DFT results

Pt(111), with a quarter layer of O in fcc hollows (2×2), C atom (in C5H5; bonded to H and 2 C, and to Pt of the surface; one of 3 alike) of the adsorbed product of the step RuCp2 → Ru(C5H5)* + C5H5*, coverage 0.94 per nm² by RPBE ΔSCF on r2SCAN+rVV10 geometries (remark: not checked against measurements; the program warned about the relaxation's electronic state; the product may have lower forms) => core-level C 1s binding-energy shift (relative to C bonded to H, 2 C and Ru in gaseous RuCp2, after adding the adsorbate-free surface's work function) -0.67 eV
α-quartz SiO2(0001) with 9.7 geminal silanols per nm², C atom (in a molecule with no bond to the surface; bonded to 3 H and C) of intact adsorbed acetic acid, coverage 0.70 per nm² by HSE06 ΔSCF on r2SCAN+rVV10 geometries (remark: not checked against measurements) => core-level C 1s binding-energy shift (relative to C bonded to 3 H and C in gaseous AcOH) 0.12 eV